Calculated properties

According to r²SCAN+U, Co3Sb4O6F6 (R3) has a formation energy of -1.91 eV/atom.
According to HSE06+D3, LiBC (P63/mmc) has a formation energy of -0.49 eV/atom.
At the DFT-r2SCAN level, Cu4Si (Cmcm) shows a formation energy of -0.04 eV/atom.
According to r²SCAN+rVV10, TiTaV2O9I (P4/n) has a formation energy of -2.64 eV/atom.